DFT results

* Sn3Se4Te2 in P-3m1: rSCAN density of states N(E) averaged over approximately EF ± 0.2 eV 0.207 states/eV per atom